First-principles data

crystal	space group	system	method	computed widest gap near the Fermi level [eV]	computed gap between filled and empty levels [eV]
MgZnSiO4	Imma	neutral O vacancy (next to 1 Mg, 1 Si and 2 Zn), 28-atom cell	r2SCAN+D4	1.799	1.799
AlBN2	P3m1	neutral H interstitial, under -1% of biaxial strain in the (0001) plane, 36-atom cell	DFT (PBE)	1.988	0.567